Crystal, System, Functional, Remark, Result
clean (111) facet of Cu, "reaction [C6H5S]* + HfCl4 → Cl* + [C6H5S]HfCl3 at a full inhibitor layer of benzenethiol (bound by PhSH → C6H5S* + ½ H2; 5.4 per nm²), less one molecule per cell,, A = 1.48 nm², P = 10 Pa", transition-state theory on rev-vdW-DF2//r²SCAN+rVV10, "not checked against measurements; from a constrained structure, not a true saddle; the products lie above the transition state; the top may be a constrained point on the way into the layer; with estimated vibrations", "Arrhenius activation energy for reaction from the adsorbed state (250 °C) 1.16 eV; log10 k_fwd (k_fwd in s⁻¹, adsorbed reactant) at 250 °C 1.6; log10 of the probability of reaction per gas-surface collision at 250 °C -13.2"
a-Si3N4 slab terminated by NH2 (4.3 nm⁻²) and NH (4.3 nm⁻²), "reaction [C4H7O2]* + Ru(tmm)(CO)3 → [C4H7O2]Ru(tmm)(CO)2* + CO (Ru(tmm)(CO)3 = tricarbonyl(trimethylenemethane)ruthenium) at a full inhibitor layer of butanoic acid (bound by nPrCOOH + NH2* → C4H7O2* + NH3; 4.3 per nm²), less one molecule per cell,, A = 1.16 nm², P = 10 Pa", transition-state theory on ωB97M-V//r²SCAN+rVV10, not checked against measurements; an unconfirmed saddle; its edge-sharing tetrahedra may be unusually reactive; one patch of a glass that a learned potential made; the slab has a lower form; with estimated vibrations, "Arrhenius activation energy for reaction from the adsorbed state (250 °C) 1.98 eV; log10 k_fwd (k_fwd in s⁻¹, adsorbed reactant) at 250 °C -5.6; log10 of the back-reaction rate constant in s⁻¹ at 250 °C 8.5; log10 of the probability of reaction per gas-surface collision at 250 °C -17.9"
amorphous SiO2 film surface with an areal OH density of 4.1/nm², "reaction OH* + HexSH → C6H13S* + H2O (HexSH = hexanethiol), A = 1.45 nm², P = 10 Pa", transition-state theory on rev-vdW-DF2//r²SCAN+rVV10, this method missed its lab check on sticking probabilities; one patch of a glass that a learned potential made; the slab has a lower form, "Arrhenius activation energy for reaction from the adsorbed state (250 °C) 1.48 eV; log10 k_fwd (k_fwd in s⁻¹, adsorbed reactant) at 250 °C -2.0; log10 of the back-reaction rate constant in s⁻¹ at 250 °C 5.9; log10 of the probability of reaction per gas-surface collision at 250 °C -11.5"
amorphous Al2O3 film surface with an areal OH density of 7.2/nm², "reaction [C4H12NSi]* + Ru(tmm)(CO)3 → [C4H12NSi]Ru(tmm)(CO)2* + CO (Ru(tmm)(CO)3 = tricarbonyl(trimethylenemethane)ruthenium) at a full inhibitor layer of bis(dimethylamino)dimethylsilane (bound by SiMe2(NMe2)2 + H* → SiC4H12N* + C2H7N; 1.8 per nm²), A = 1.11 nm², P = 10 Pa", transition-state theory on HSE06-D3(BJ)//r²SCAN+rVV10, not checked against measurements; an unconfirmed saddle; one patch of a glass that a learned potential made; the slab has a lower form; with estimated vibrations, "Arrhenius activation energy for reaction from the adsorbed state (250 °C) 2.06 eV; log10 k_fwd (k_fwd in s⁻¹, adsorbed reactant) at 250 °C -7.9; log10 of the back-reaction rate constant in s⁻¹ at 250 °C 5.8; log10 of the probability of reaction per gas-surface collision at 250 °C -21.0"
clean (0001) facet of Ru, "reaction Hf(NMe2)4 → C8H23HfN4* + H* (by C-H scission; Hf(NMe2)4 = tetrakis(dimethylamido)hafnium) at a full inhibitor layer of ethanol (bound by EtOH → C2H5O* + ½ H2; 5.7 per nm²), less one molecule per cell,, A = 1.57 nm², P = 10 Pa", transition-state theory on optB88-vdW//r²SCAN+rVV10, "not checked against measurements; an unconfirmed saddle; the inhibitors move aside, over an unknown barrier; with estimated vibrations", "Arrhenius activation energy for reaction from the adsorbed state (250 °C) 0.49 eV; log10 k_fwd (k_fwd in s⁻¹, adsorbed reactant) at 250 °C 3.9; log10 of the back-reaction rate constant in s⁻¹ at 250 °C 8.4; log10 of the probability of reaction per gas-surface collision at 250 °C -10.0"
"hydroxylated (-111) surface of monoclinic ZrO2, with 4.5 bridging OH groups per nm²", "reaction O-H* + Hf(MeCp)2Me(OMe) → O-Hf(MeCp)2Me* + MeOH (Hf(MeCp)2Me(OMe) = methoxo(methyl)bis(methylcyclopentadienyl)hafnium), A = 1.33 nm², P = 10 Pa", transition-state theory on r²SCAN+rVV10, this method missed its lab check on sticking probabilities; a lower path may exist; includes a rearrangement of the surface, "Arrhenius activation energy for reaction from the adsorbed state (250 °C) 0.52 eV; log10(ν / s⁻¹) of the reaction out of the adsorbed state at 250 °C 13.6; log10 k_fwd (k_fwd in s⁻¹, adsorbed reactant) at 250 °C 8.5"
amorphous HfO2 film surface with an areal OH density of 6.7/nm², "reaction [C4H9O3P]H* + HfI4 → [C4H9O3P]HfI3* + HI at a full inhibitor layer of butylphosphonic acid (bound by BuPO3H2 + OH* → PC4H10O3* + H2O; 3.3 per nm²), less one molecule per cell,, A = 1.19 nm², P = 10 Pa", transition-state theory on rev-vdW-DF2//r²SCAN+rVV10, not checked against measurements; one patch of a glass that a learned potential made; with estimated vibrations, "Arrhenius activation energy for reaction from the adsorbed state (250 °C) 0.87 eV; log10 k_fwd (k_fwd in s⁻¹, adsorbed reactant) at 250 °C 4.7; log10 of the back-reaction rate constant in s⁻¹ at 250 °C 0.3; Arrhenius activation energy of the gaseous product's desorption step, 250 °C 0.65 eV; 250 °C desorption rate constant of the gaseous product, as log10(k/s⁻¹) 8.4; log10 of the probability of reaction per gas-surface collision at 250 °C -1.3"
bare W(110), "reaction [C2H5O]* + MoCl5 → Cl* + [C2H5O]MoCl4 at a full inhibitor layer of ethanol (bound by EtOH → C2H5O* + ½ H2; 6.7 per nm²), 1.48 nm² cell, gas at 10 Pa", transition-state theory on r²SCAN+rVV10, "not checked against measurements; a lower path may exist; each molecule is taken to wait as the bound ion; from a constrained structure, not a true saddle; the adsorbed precursor is ionized, so this holds only at about one per cell; with estimated vibrations", "Arrhenius activation energy for reaction from the adsorbed state (400 °C) 1.24 eV; log10(ν / s⁻¹) of the reaction out of the adsorbed state at 400 °C 11.4; log10 k_fwd (k_fwd in s⁻¹, adsorbed reactant) at 400 °C 2.1"
bare (100) face of TiN, "reaction SiH3(nBu) → SiH2(nBu)* + H* (SiH3(nBu) = butylsilane), A = 1.16 nm², P = 10 Pa", transition-state theory on r²SCAN+rVV10, this method missed its lab check on sticking probabilities, "Arrhenius activation energy for reaction from the adsorbed state (250 °C) 1.01 eV; log10(ν / s⁻¹) of the reaction out of the adsorbed state at 250 °C 14.5; log10 k_fwd (k_fwd in s⁻¹, adsorbed reactant) at 250 °C 4.7; log10 of the back-reaction rate constant in s⁻¹ at 250 °C 8.7; log10 of the probability of reaction per gas-surface collision at 250 °C -3.2"
amorphous TiO2 film surface with an areal OH density of 4.1/nm², "reaction O-H* + Ru(tmm)(CO)3 → O-Ru(CO)3(tmm·H)* (Ru(tmm)(CO)3 = tricarbonyl(trimethylenemethane)ruthenium) at a full inhibitor layer of pyridine (bound by pyridine + H* → C5H6N*; 1.4 per nm²), less one molecule per cell,, A = 1.46 nm², P = 10 Pa", transition-state theory on HSE06-D3(BJ)//r²SCAN+rVV10, not checked against measurements; one patch of a glass that a learned potential made; with estimated vibrations, "Arrhenius activation energy for reaction from the adsorbed state (250 °C) 0.95 eV; log10 k_fwd (k_fwd in s⁻¹, adsorbed reactant) at 250 °C 3.5; log10 of the back-reaction rate constant in s⁻¹ at 250 °C 2.4; log10 of the site-normalized forward reaction rate in s⁻¹ at 250 °C, treating the reaction as irreversible -3.4"
clean (110) facet of Mo, "reaction Hf(NMe2)4 → C8H23HfN4* + H* (by C-H scission; Hf(NMe2)4 = tetrakis(dimethylamido)hafnium) at a full inhibitor layer of butanal (bound by butanal → C4H7O* + ½ H2; 5.9 per nm²), A = 1.54 nm², P = 10 Pa", transition-state theory on optB88-vdW//r²SCAN+rVV10, not checked against measurements; a higher saddle may lie on the way; with estimated vibrations, "Arrhenius activation energy for reaction from the adsorbed state (250 °C) 2.98 eV; log10 k_fwd (k_fwd in s⁻¹, adsorbed reactant) at 250 °C -19.6; log10 of the probability of reaction per gas-surface collision at 250 °C -32.3"
AlN(0001) with θ(NH2) = 0.75 and θ(NH3) = 0.25 per top-layer Al atom, "reaction N-H* + SiMe2(NMe2)2 → N-SiMe2(NMe2)* + HNMe2 (SiMe2(NMe2)2 = bis(dimethylamino)dimethylsilane), A = 1.00 nm², P = 10 Pa", transition-state theory on r²SCAN+rVV10, this method missed its lab check on sticking probabilities; the polar slab has an unscreened field, "Arrhenius activation energy for reaction from the adsorbed state (250 °C) 2.52 eV; log10(ν / s⁻¹) of the reaction out of the adsorbed state at 250 °C 8.9; log10 k_fwd (k_fwd in s⁻¹, adsorbed reactant) at 250 °C -15.4; log10 of the probability of reaction per gas-surface collision at 250 °C -28.2"